First-principles data

AgCrS2 [R3m] (+2% biaxial strain in the (0001) plane) was studied in LDA (VWN), where its net magnetization equals 0.8 μB/atom.

cubic iron palladium (FePd) [Pm-3m, No. 221] was studied in rev-vdW-DF2 (remark: not the ground state), where its net magnetization equals 1.7 μB/atom. When FePd (disordered fcc, Fm-3m) is measured, the saturation moment per atom is 1.5 μB (298 K, atomically disordered).